Computed values

With ωB97M-V//ωB97X-D3(BJ), we obtain for gaseous V(iPr)Cl2 (name: dichloro(isopropyl)vanadium) (remark: not checked against measurements) an AEA with rearrangement upon electron attachment of 2.05 eV.